Calculated properties

lithium bismuth osmium oxide LiBi2OsO6 [R3] | HSE | volume: 12.9 Å³/atom
manganese aluminum nitride MnAl3N4 [P3m1] | r²SCAN | volume: 10.7 Å³/atom
Ca2TiVN4 [P4mm] | r²SCAN | volume: 13.1 Å³/atom
rock-salt SrTe [Fm-3m] | r2SCAN+rVV10 | volume: 37.0 Å³/atom